| compound | symmetry | theory | result |
|---|---|---|---|
| GaInAg2Te2Se2 | #5 | r2SCAN+rVV10 | minimum directional electron effective mass 0.08 m0; electron effective mass in the heaviest direction 0.10 m0; splitting between the lowest and next conduction bands at the conduction band minimum 1.92 eV; smallest splitting between the lowest and next conduction bands near the conduction band minimum 1.82 eV; abs(Ec↑ − Ec↓) 0.00 eV; hole effective mass in the lightest direction 0.61 m0 |
| luzonite AlGa3As4 | #215 | r2SCAN+rVV10 | minimum directional electron effective mass 0.12 m0; electron effective mass in the heaviest direction 0.12 m0; splitting between the lowest and next conduction bands at the conduction band minimum 0.38 eV; smallest splitting between the lowest and next conduction bands near the conduction band minimum 0.00 eV; abs(Ec↑ − Ec↓) 0.00 eV; hole effective mass in the lightest direction 0.40 m0 |
| AcAlO3 | Pm-3m | a calculation of effective masses (r2SCAN on HSE06's structure, without spin-orbit coupling) | minimum directional electron effective mass 0.45 m0; electron effective mass in the heaviest direction 0.45 m0; m*_DOS,e 0.71 m0; splitting between the lowest and next conduction bands at the conduction band minimum 0.00 eV; smallest splitting between the lowest and next conduction bands near the conduction band minimum 0.00 eV; abs(Ec↑ − Ec↓) 0.00 eV |
| wurtzite-stannite MgCu2SiS4 | - | r2SCAN | minimum directional electron effective mass 0.26 m0; electron effective mass in the heaviest direction 0.36 m0; splitting between the lowest and next conduction bands at the conduction band minimum 0.52 eV; smallest splitting between the lowest and next conduction bands near the conduction band minimum 0.38 eV; abs(Ec↑ − Ec↓) 0.00 eV; hole effective mass in the lightest direction 0.62 m0 |
| Mg3ZnSe4 | P-43m | r2SCAN+rVV10 | minimum directional electron effective mass 0.20 m0; electron effective mass in the heaviest direction 0.20 m0; splitting between the lowest and next conduction bands at the conduction band minimum 0.87 eV; smallest splitting between the lowest and next conduction bands near the conduction band minimum 0.82 eV; abs(Ec↑ − Ec↓) 0.00 eV; hole effective mass in the lightest direction 1.13 m0 |
| Cd4SeS3 | Pmn21 | r2SCAN+rVV10 | minimum directional electron effective mass 0.14 m0; electron effective mass in the heaviest direction 0.15 m0; splitting between the lowest and next conduction bands at the conduction band minimum 1.58 eV; smallest splitting between the lowest and next conduction bands near the conduction band minimum 1.49 eV; abs(Ec↑ − Ec↓) 0.00 eV; hole effective mass in the lightest direction 1.04 m0 |
| NiBi2O6 | #136 | r2SCAN+U | minimum directional electron effective mass 0.34 m0; electron effective mass in the heaviest direction 0.54 m0; splitting between the lowest and next conduction bands at the conduction band minimum 2.02 eV; smallest splitting between the lowest and next conduction bands near the conduction band minimum 1.79 eV; abs(Ec↑ − Ec↓) 0.00 eV; hole effective mass in the lightest direction 5.13 m0 |
| FeNdO3 | #62 | r2SCAN+U | minimum directional electron effective mass 2.84 m0; electron effective mass in the heaviest direction 8.93 m0; splitting between the lowest and next conduction bands at the conduction band minimum 0.11 eV; smallest splitting between the lowest and next conduction bands near the conduction band minimum 0.02 eV; abs(Ec↑ − Ec↓) 0.00 eV; hole effective mass in the lightest direction 1.31 m0 |
| PdCuCsS5 | #11 | r2SCAN+rVV10 | minimum directional electron effective mass 1.04 m0; electron effective mass in the heaviest direction 11.79 m0; m*_DOS,e 6.08 m0; splitting between the lowest and next conduction bands at the conduction band minimum 0.03 eV; smallest splitting between the lowest and next conduction bands near the conduction band minimum 0.00 eV; abs(Ec↑ − Ec↓) 0.00 eV |
| Al2InN3 | #36 | r2SCAN | minimum directional electron effective mass 0.28 m0; electron effective mass in the heaviest direction 0.29 m0; splitting between the lowest and next conduction bands at the conduction band minimum 2.37 eV; smallest splitting between the lowest and next conduction bands near the conduction band minimum 2.29 eV; abs(Ec↑ − Ec↓) 0.00 eV; hole effective mass in the lightest direction 0.87 m0 |
| WN2 | #181 | r2SCAN | minimum directional electron effective mass 0.27 m0; electron effective mass in the heaviest direction 0.45 m0; splitting between the lowest and next conduction bands at the conduction band minimum 1.58 eV; smallest splitting between the lowest and next conduction bands near the conduction band minimum 1.27 eV; abs(Ec↑ − Ec↓) 0.00 eV; hole effective mass in the lightest direction 0.67 m0 |
| Sn2P2Se6 | #14 | r2SCAN+rVV10 | minimum directional electron effective mass 0.26 m0; electron effective mass in the heaviest direction 2.03 m0; splitting between the lowest and next conduction bands at the conduction band minimum 0.77 eV; smallest splitting between the lowest and next conduction bands near the conduction band minimum 0.43 eV; abs(Ec↑ − Ec↓) 0.00 eV; hole effective mass in the lightest direction 0.53 m0 |
| Al3YN4 | #8 | r2SCAN | minimum directional electron effective mass 0.27 m0; electron effective mass in the heaviest direction 0.35 m0; splitting between the lowest and next conduction bands at the conduction band minimum 1.50 eV; smallest splitting between the lowest and next conduction bands near the conduction band minimum 1.30 eV; abs(Ec↑ − Ec↓) 0.00 eV; hole effective mass in the lightest direction 1.51 m0 |